Computed values

Formula; Space group; Case; Theory; Remark; Result
Sc5MgSe6; C2/m; (010) face, film thickness 11.5 Å; GAM; -; work function 3.1 eV
Yb2CN2O2; P-3m1; B_C, substitution level 1/4; DFT (r2SCAN); doubtful: the run may have ended in a false, metastable or unconverged electronic or spin state; volumetric strain based on volume per atom -0.492 %
InIr2Hf; I4/mmm; (100) face, film thickness 4.3 Å; DFT (r2SCAN); -; work function 4.3 eV
RuMnCrSb; F-43m; (110) face, film thickness 6.5 Å; DFT-PBEsol; doubtful: the cells may be in different spin or electronic states, so their differences needn't come from the stated change; E_surf 2.2 J/m²
Ca5ZnO6; C2/m; -; SevenNet-0 (machine-learned potential); -; bulk modulus K 106 GPa
NiCo4Fe3B4; Cmm2; Fe_Co^{×} (next to 4 B, 3 Co, 5 Fe and 3 Ni), 36-atom simulation cell, with respect to the elemental phases; DFT-PBEsol; -; E_f -0.1 eV
ilmenite-type ZnGeO3; R-3; Co substituting for Zn, 25% Co; DFT-PBEsol; -; computed E_LUMO − E_HOMO 0.324 eV
CsRbH2Br3Cl; C2; -; hybrid DFT (HSE06); -; "arithmetic mean of the Voigt and Reuss shear moduli 4.44 GPa; E_Hill 11.55 GPa; enthalpy of mixing ΔH_mix from the I422 end members CsRbH2Cl4 and CsRbH2Br4 -4.490 meV/atom; Hill-averaged Poisson ratio 0.301; longitudinal wave speed cL in a polycrystal 2.246 km s⁻¹; transverse wave speed cT in a polycrystalline solid 1.198 km s⁻¹"
AlCo5; P-62m; -; DFT (r2SCAN); doubtful; cell volume per atom 11 Å³/atom
CuMg2As2O8; P-1; (001) face, film thickness 18.6 Å; DFT-PBEsol; -; total magnetic moment per atom 0.1 μ_B/atom
MnTaTi2; P4/mmm; (110) face, film thickness 4.2 Å; DFT (r2SCAN); -; E_surf 2.3 J/m²
AlPd8Fe2; C2/m; (100) face, film thickness 19.8 Å; DFT (r2SCAN); -; "DOS within ~0.2 eV of EF 0.547 states/eV per atom; spin polarization near EF -48.25 %; maximum spin magnetic moment on a single atom 3.560 μB"
Al2Ir3Ta; P4/mmm; V_Ta^{×}, 24-atom simulation cell, with respect to the elemental phases; MACE-MPA-0 (machine-learned potential); -; E_f 3.1 eV
CaTiIr2Ge; I-4m2; neutral Ti vacancy, 25-atom cell; DFT-PBEsol; -; DOS within ~0.4 eV of EF 0.614 states/eV per atom
Au3Ba2; R-3m; -; DFT-PBEsol; without LO-TO splitting; highest Γ-point phonon frequency 119 cm⁻¹
Cd2PdK2Cl8; C2/m; -; hybrid DFT (HSE06); -; computed band gap Eg 3.4 eV